| Compound | Space group | Method | Result |
|---|---|---|---|
| rhombohedral Fe2ScTiO6 | R3, rhombohedral | r2SCAN+U | ab-plane effective electron mass 14 m_e; electron effective mass along [001] 4.8 m_e |
| Na3B3O5(OH)2 | Pnma | r²SCAN | electron mass parallel to the b-axis 0.45 m_e; electron m* (∥ a) 0.62 m_e; electron effective mass along [001] 0.71 m_e |
| orthorhombic Fr2Pt3Te4 | Fmmm, orthorhombic | r2SCAN+rVV10 | electron m* (∥ a) 0.41 m_e; electron effective mass along [001] 1.0 m_e; electron mass parallel to the b-axis 1.4 m_e |
| monoclinic CaPO3 | P2_1/c, monoclinic | r²SCAN | electron effective mass at 8° from the normal to the ab plane 1.1 m_e; electron mass parallel to the b-axis 1.2 m_e; electron effective mass at 8° from the a axis 1.7 m_e |
| rhombohedral K2PuSi2O6 | R-3m, rhombohedral | r²SCAN | ab-plane effective electron mass 37 m_e; electron effective mass along [001] 31 m_e |
| monoclinic Ba3V4(PO4)6 | P2_1, monoclinic | r2SCAN+U | electron effective mass at 5° from the normal to the ab plane 23 m_e |
| O | P42/mnm | r2SCAN+rVV10 | ab-plane effective electron mass 3.0 m_e; electron effective mass along [001] 33 m_e |
| hexagonal CsSnSb | P6_3mc, hexagonal | r2SCAN+rVV10 | ab-plane effective electron mass 0.13 m_e; electron effective mass along [001] 0.18 m_e |
| monoclinic ZnMnP2O7 | P2_1/c, monoclinic | r2SCAN+U | electron mass parallel to the b-axis 0.46 m_e; electron effective mass at 18° from [10−1] 0.47 m_e; electron effective mass at 2° from [101] 0.55 m_e |
| orthorhombic Zn3Fe2O7 | Cmc2_1, orthorhombic | r2SCAN+U | electron mass parallel to the b-axis 5.8 m_e; electron effective mass along [001] 6.1 m_e; electron m* (∥ a) 6.3 m_e |
| triclinic C10H8O4 | P-1, triclinic | r2SCAN+rVV10 | effective mass m_n* for electrons 20° away from the c axis 1.5 m_e; electron effective mass at 5° from [110] 2.9 m_e; electron effective mass at 24° from [1−10] 4.1 m_e |
| SrCo2(AsO4)2 | P-1 | r2SCAN+U | m_e* at 7° from the (100) plane normal 0.46 m_e; electron effective mass at 7° from the b axis 0.47 m_e; effective mass m_n* for electrons 18° away from the c axis 0.58 m_e |
| monoclinic C14H14CoO7 | C2/c, monoclinic | r2SCAN+rVV10 | electron mass parallel to the b-axis 24 m_e; effective mass m_n* for electrons 2° away from the c axis 28 m_e |
| trigonal CsNaTcI6 | P312, trigonal | r2SCAN+rVV10 | ab-plane effective electron mass 4.5 m_e |
| monoclinic C8H9NS | P2_1/c, monoclinic | r2SCAN+rVV10 | m_e* at 2° from the (100) plane normal 4.2 m_e; electron mass parallel to the b-axis 20 m_e; effective mass m_n* for electrons 2° away from the c axis 23 m_e |
| monoclinic Mg3Se2S | Cc, monoclinic | r2SCAN+rVV10 | effective mass m_n* for electrons 27° away from the c axis 0.24 m_e; electron mass parallel to the b-axis 0.24 m_e; m_e* at 27° from the (100) plane normal 0.24 m_e |